Calculated properties

RPBE//rev-vdW-DF2 predicts that SiI2N(CH3)2(ads) → N(CH3)2(ads) + SiI2(ads) on Mo/Si-terminated t-MoSi2(110) (remark: an adsorbate has partly split; the barrier may be far too high, as the path may not begin at the reactant's lowest pose) has a transition-state energy relative to the adsorbed reactant of 1.52 eV.

optB88-vdW//rev-vdW-DF2 predicts that the splitting of surface-bound NbF5 into adsorbed NbF4 and one fluorine adatom on the silicon-terminated (10-12) face of NbSi2 precovered with 9.8 hydrogen atoms per square nanometer (lateral cell area: 1.53 nm²) (remark: the same calculation in rev-vdW-DF2 missed its lab check on clean surfaces' barriers; the layer rearranges into a higher form than its reference, and a lower one may exist; it binds differently on the clean surface) has a transition-state energy relative to that on the clean surface, both referenced to the gas phase of 0.57 eV.

rev-vdW-DF2//r²SCAN+rVV10 predicts that the reaction Sn* + 4 F* + 3 HBr(g) → Sn vacancy + SnFBr3(g) + 3 HF(g) at a top Sn atom (originally bonded to 5 O and 1 F) on fluorinated rutile SnO2(110) slab with 9.3 surface F per nm² (A = 1.29 nm² per surface cell) (remark: r2SCAN+rVV10 missed its lab check on which materials etch; sensitive to the slab's thickness) has an overall reaction energy per removed atom of 3.00 eV.

ωB97M-V/C-PCM//B3LYP-D4 gives the aqueous cleavage of the Si-N bond of SiF3-NHBH2 (a cluster model of SiBN) by F⁻ (3 further explicit waters, etchant at 1 mol/L, associative path) (remark: this method missed its lab check) a Gibbs energy change ΔG for forming the prereaction complex from the separated reactants at 25 °C of 25.5 kJ mol⁻¹, a Gibbs free energy of the first intermediate (adduct) relative to the separated reactants at 25 °C of -33.4 kJ mol⁻¹, a ΔG_TS2 relative to the free reactants (Si-O bond forming, T = 25 °C) of -17.3 kJ mol⁻¹, a G_rel of intermediate 2 (adduct, 25 °C, reference: reactants at infinite separation) of -22.8 kJ mol⁻¹, a G(TS3) − G(separated reactants) at 25 °C for Si–N bond breaking with 3 H transfers of 44.6 kJ mol⁻¹ and a Gibbs energy ΔG of the post-reactive complex relative to the reactants at infinite separation (25 °C) of -80.1 kJ mol⁻¹.

r²SCAN+rVV10 on r²SCAN geometries predicts that cleavage fracture on a (111) plane decorated with S_Ir substitutional defects in Ir in Fm-3m, #225 (3.91 S atoms/nm² (1 per 4 primitive surface cells), charge-neutral supercell, cleaved between atomic layers 2.22 Å apart) (remark: not checked against measurements) has a relaxed W_sep (total for the two surfaces) of 4.27 J/m^2.

binary-encounter-Bethe (BEB) theory on G0W0 levels//ωB97X-D3(BJ) gives gaseous Me2S2 (name: dimethyl disulfide) (remark: not checked against measurements) a total electron impact ionisation cross-section at 70 eV of 14.4 Å², a total electron impact ionisation cross-section at 100 eV of 13.6 Å², a total electron impact ionisation cross-section at 200 eV of 10.3 Å², a total electron impact ionisation cross-section at 500 eV of 5.83 Å² and a total electron impact ionisation cross-section at 1000 eV of 3.48 Å².

PBE0-D3(BJ)//ωB97X-D3(BJ) predicts that the gas-phase ion-pair formation e⁻ + MoCl5(OSiMe3) → MoCl5⁻ + OSiMe3⁺ (rearranged) + e⁻ (remark: not checked against measurements) has a thermochemical threshold at 0 K of 4.44 eV.

r²SCAN gives diffusion of Ni along the Rh(111)–β-Si3N4(0001) coincidence boundary (25:3 surface unit cells, twist angle 30°, in-plane strain in Si3N4 of 2% and 2%) (remark: this method missed its lab check; an idealized interface) an energy of substitutional Ni relative to the lowest-energy Ni configuration there of 0.00 eV, a ΔE(Ni_Rh–V_Rh) vs. the lowest-energy Ni configuration there of 0.69 eV and an interstitial or interstitialcy Ni defect energy, with the most stable Ni state there as zero of 0.69 eV.

r²SCAN+rVV10 gives Re_4 on clean GaN(10-10) (lowest-energy structure found, unreacted with the surface) (remark: this method missed its lab check) an energy per atom relative to the bulk metal of 2.89 eV and a per-atom atomisation energy of the adsorbed cluster into gas-phase atoms, leaving the clean slab of 5.07 eV.

RPBE//r²SCAN+rVV10 predicts that the etch reaction CuCl2(s) + 2 iPrOH(g) → Cu(OiPr)2(g) + 2 HCl(g) of solid CuCl2 in C2/m (remark: only r2SCAN+rVV10 has a lab check's verdict) has an overall reaction energy per removed atom of 1.91 eV.

PBEsol on r²SCAN+rVV10 geometries predicts that an unsupported 6-cation-layer ZrO2 (001) slab cleaved from the monoclinic P21/c phase (Lu-doped on Zr sites in a 2×1 cell, 2 Lu and 1 O vacancy per 54 Å² cell, bare, dopants in the middle layers) (remark: not checked against measurements; the doped film is only metastable) has an energy of solution of Lu from cubic bixbyite Lu2O3, releasing monoclinic ZrO2 of 0.475 eV per Lu and an absolute change on doping in the vacuum-level difference between the two faces of 0.08 eV.

RPBE on r²SCAN geometries predicts that Os diffusion via vacancies in TiSi2 in Fddd, #70 (substitutional on the Ti site, paired with V_Ti, lattice parameters a < b < c) (remark: the same calculation in r2SCAN missed its lab check) has a Q at fixed vacancy concentration of 3.78 eV.

B3LYP-D4/C-PCM predicts that the first intermediate in the aqueous cleavage of the Si-C bond of SiF3-C2H5 (a cluster model of a low-k film, as made or after a plasma) by HF2⁻ (3 further explicit waters, etchant at 1 mol/L, associative path; at this point: adduct) has a Si–C distance to the leaving group of 1.870 Å.

DLPNO-CCSD(T)/CBS//B3LYP-D4 plus ωB97M-V/SMD solvation gives the rupture of the Si–N linkage of SiF3–NHSiH3 (a molecular model of silicon nitride) on reaction with the F⁻ ion in water (microsolvated by 2 extra waters, 1 mol/L etchant, associative route) (remark: this method missed its lab check) a ΔG(TS4) vs. separated reactants (Si–N cleavage, 25 °C) of -46.8 kJ mol⁻¹ and a Gibbs energy ΔG of the post-reactive complex relative to the reactants at infinite separation (25 °C) of -65.4 kJ mol⁻¹.

ωB97M-V/C-PCM//B3LYP-D4 predicts that Ge–Si bond oxidation by aqueous H2O2/NH3 in the Ge(SiH3)(OH)2-SiH3 cluster model of SiGe (3 additional explicit water molecules, 1 M preassociated etchant, stepwise oxidation) (remark: this method missed its lab check; ωB97M-V's barriers for Ge and SiGe are far above those from measured etch rates) has a maximum Gibbs energy rise from the reactants or any minimum to a later transition state at 25 °C of 45.4 kJ mol⁻¹ and a log₁₀(k_TST/s⁻¹) per bond (25 °C, [preassociated etchant] = 1 M) of 4.8.

r²SCAN on r²SCAN+rVV10 geometries predicts that a Si atom (in C6H16NSi; bonded to 2 H and N, and to N of the surface) of reacted SiH3(NiPr2) (split into C6H16NSi (on Al and N) and H (on Al)) on clean (10-10) surface of AlN (coverage = 1.08/nm2) (remark: other products may be lower) has an initial-state Bader charge of Si (no core hole) of 2.81 e, a final-state partial charge on Si from Bader analysis, including the charge of the core hole of 2.28 e and a ΔN_Bader of the adsorbate (core-hole state minus ground state, overestimates charge transfer) of 0.44.

r²SCAN on r²SCAN+rVV10 geometries gives an unsupported 6-cation-layer Hf0.5Zr0.5O2 (001) slab cleaved from the monoclinic P21/c phase (Hf and Zr in alternate planes, 2×1 cell, bare, doped with 1 Mg for Hf and 1 O vacancy per 53 Å² cell, dopants in the middle layers) (remark: not checked against measurements) a Mg substitution energy, rocksalt MgO consumed and monoclinic HfO2 produced of 1.374 eV per Mg.

rev-vdW-DF2 gives the band of the Si-H stretch of SiH bonded to Si (one mode per cell) at the reacting site after the step SiH3* → SiH* + H2(g) (at two bonded surface atoms (Si-SiH3 and Si-H)) on otherwise H-passivated (110) surface of Si (A_cell = 1.3 nm²) (remark: not checked against measurements; the product may have lower forms) an infrared intensity per cell for polarization perpendicular to the surface of 6.8 km/mol.

LAK on r²SCAN geometries predicts that a Ga atom (bonded to 4 O and 1 H; to 5 O without the defect; 1.89 Å from the defect) at an O vacancy holding one H (charge -1; as H on metal; the missing O was bonded to 3 Ga; nearest metals Ga at 1.9 Å, Ga at 2.0 Å, Ga at 2.2 Å, Ga at 3.0 Å and Ga at 3.2 Å) in Ga2O3 (amorphous) (remark: such values missed their lab check; a learned potential made the glass; metals trap two of the electrons) has a C_Q(⁷¹Ga) of -18.8 MHz.

r²SCAN predicts that P incorporated on the Si sublattice next to Sn incorporated on the Si sublattice (PSi–SnSi) in quartz (SiO2) in P3_221, #154 (spin-polarized, total moment 0 μB at charge state +1 and 1 μB at charge state 0) (remark: such energies were too low in their lab check) has an E_em^vert (e⁻ capture, initial q = +1) of 1.07 eV, a vertical excitation energy from the defect level to the CBM, initial charge state 0 of 4.71 eV, a vertical PL energy, valence band hole captured by the defect at q = 0 of 1.90 eV and a vertical optical transition energy for hole ionization at q = +1 of 5.54 eV.

r²SCAN+rVV10 predicts that a cluster of 4 Mn atoms on a MoSe2 monolayer (lowest-energy structure found, unreacted with the surface) (remark: this method missed its lab check) has an energy per atom to break the cluster up completely into isolated adatoms on the surface of 0.72 eV and a per-atom atomisation energy of the adsorbed cluster into gas-phase atoms, leaving the clean slab of 1.60 eV.

HSE06 ΔSCF on r²SCAN geometries predicts that Se on P's site in zinc-blende InP in F-43m (charge +1, atom: P with 4 In at 2.53 to 2.57 Å, 4.2 Å from the defect) (remark: such values missed their lab check, which had only other elements; one k-point can split like atoms by about 0.3 eV) has a ΔE_B(P 2p) relative to the perfect crystal of 0.29 eV.

a mean-field microkinetic model on RPBE//rev-vdW-DF2 (worse than guessing on published processes) predicts that W(110) surface under thermal ALD of W with W(CO)6, O3 and H2 supplied in turn (doses: 10 Pa for 2 s then 100 Pa for 10 s then 100 Pa for 10 s, with 5 s purges) (remark: this model missed its lab check; the model has no sink for the precursor's carbon, so any that stays limits growth; saturation is unsure, as dense layers rebuild the surface; no growth of W, with solid WO3 favoured; that may be false, as this functional puts deposition too far uphill) has a net growth per cycle (GPC) of W at 100 °C of 0.00 atoms/nm².

r²SCAN predicts that an Co atom dissolved interstitially in amorphous HfAl2O5 (charge state q = +1, lowest-energy site per supercell, averaged over supercells) (remark: a learned potential made the glass) has a Co Bader charge of 0.85 e and a M_tot of 2 μ_B.

HSE gives Zr on Hf's site next to interstitial O in HfO2 in Pca21 (charge +1, spin 1/2, about C1 symmetry, nucleus: O with 2 Hf at 2.06 to 2.10 Å and 1 Zr at 2.18 Å, 3.4 Å from the atom with the most spin) (remark: this charge is never the stable one; the electron may be partly the host's own) a p contribution to the site's PAW-sphere spin magnetisation of 0.019 electrons.

ωB97M-V/C-PCM//B3LYP-D4 gives H2PO4⁻ attack on Si(OH)3-OH in aqueous solution with Si–O bond cleavage (microsolvated by 3 extra waters, 1 mol/L etchant, associative route) (remark: this method missed its lab check) a TS3 free energy vs. free reactants (Si-O bond rupture, 25 °C) of 48.2 kJ mol⁻¹.

r²SCAN gives an O atom (bonded to 4 In at 2.08 to 2.28 Å) (the higher in coupling of 2 such) in In2O3 (amorphous) (defect-free, melt-quenched sample 7) (remark: such values missed their lab check; a learned potential made the glass) a ¹⁷O quadrupolar coupling constant C_Q of -2.11 MHz and an asymmetry η_Q of the quadrupole coupling tensor of 0.29.

r²SCAN gives an In atom (bonded to 6 O; 2.22 Å from the defect) at an O vacancy holding one H (charge +1; as H on metal; the missing O was bonded to 3 In and 1 Zn; nearest metals In at 1.8 Å, Zn at 2.0 Å, In at 2.2 Å, Ga at 3.5 Å and Zn at 3.7 Å) in amorphous mixed oxide of indium, gallium and zinc in the atomic proportions 2:1:2 (remark: not checked against measurements; a learned potential made the glass; includes a lasting rearrangement of the glass; without the cell's charged background, about 0.2 eV higher per unit of positive charge; with the core hole its sign may differ) an initial-state ΔBE(In 1s) vs. the In mean in the defect-free film of 0.16 eV and a ΔE_B(In 1s, initial state) with respect to the same site in the defect-free cell of 0.47 eV.

optB88-vdW on rev-vdW-DF2 geometries gives an ordered monolayer of the amine C10H6F17N (R-NH2 → RNH2*, R = 1H,1H,2H,2H-perfluorodecyl) on (111) face of bare rhodium (surface density 2.68 molecules per nm², 1 in each cell) (remark: this kind of calculation missed its lab check; such changes were mostly too negative; noisy by about 0.05 eV) a work function change upon coating of -1.41 eV.

RPBE//rev-vdW-DF2 predicts that Al(N(CH3)2)2(ads) + ZrBr4(ads) → Al(N(CH3)2)2Br(ads) + ZrBr3(ads) on Al-terminated D0₂₃-ZrAl3(110) has a ΔE‡ from the separately adsorbed reactants of 0.67 eV.

r²SCAN predicts that diffusion of the pair of substitutional Co and a vacancy on Cu sites in bulk θ-CuAl2 (remark: not checked against measurements) has an E_m of 2.22 eV.

r²SCAN+rVV10//rev-vdW-DF2 gives SiH(CH3)3 on acac-precovered Ru(0001) (2.5 acac/nm²) (1.59 nm² cell, acac: acetylacetonate) (remark: the same calculation in rev-vdW-DF2 missed its lab check on clean surfaces) an adsorption energy E_ads (negative = bound) of -0.45 eV.